CsRbPb2Bi2 (Imm2)
functional: r2SCAN+rVV10
distance to the next valence band: 0.41 eV

Ba2MgSi2O7 (C2/c)
functional: DFT (r2SCAN)
distance to the next valence band: 0.00 eV

monoclinic Cs₃AsCl₆ (P2₁/c, #14)
functional: r2SCAN+rVV10
distance to the next valence band: 0.00 eV

monoclinic C₈H₁₆N₂O₆Zn (P2₁/c, #14)
functional: r2SCAN+rVV10
distance to the next valence band: 0.00 eV

orthorhombic TaCu₂RbTe₄ (Ama2, #40)
functional: r2SCAN+rVV10
distance to the next valence band: 0.06 eV

monoclinic PtCaCl₆ (C2/c, #15)
functional: r2SCAN+rVV10
distance to the next valence band: 0.00 eV

PbHgF6 (R-3)
functional: DFT (r2SCAN)
distance to the next valence band: 0.00 eV

orthorhombic TiLiF₅ (Immm, #71)
functional: DFT (r2SCAN)
distance to the next valence band: 0.37 eV

rhombohedral CrSc₆O₁₂ (R3̄, #148)
functional: DFT (r2SCAN)
distance to the next valence band: 0.07 eV

Cu3PSe4 (I-42m)
functional: DFT (r2SCAN)
distance to the next valence band: 0.00 eV

rhombohedral SnPbPoSe (R3m, #160)
functional: r2SCAN+rVV10
distance to the next valence band: 1.45 eV

LaPr2NdN4 (P2/m)
functional: DFT (r2SCAN)
distance to the next valence band: 0.00 eV

trigonal HoNdGeCl₂ (P3m1, #156)
functional: r2SCAN+rVV10
distance to the next valence band: 0.00 eV

orthorhombic Tb₃O₈Se₂Cl (Pnma, #62)
functional: DFT (r2SCAN)
distance to the next valence band: 0.00 eV

double perovskite TbNaCs₂Cl₆
functional: r2SCAN+rVV10
distance to the next valence band: 0.00 eV

rhombohedral Ba₂RbIO₆ (R3̄, #148)
functional: DFT (r2SCAN)
distance to the next valence band: 0.15 eV